Simulation summary

* NaLi₂Ca₆N₃Te₃ (#12): AM05 (remark: doubtful: it includes the strain energy of another functional's geometry) excess enthalpy over a mechanical mixture of P4/mmm LiCa₂NTe and P4/mmm NaCa₂NTe 0.544 meV atom⁻¹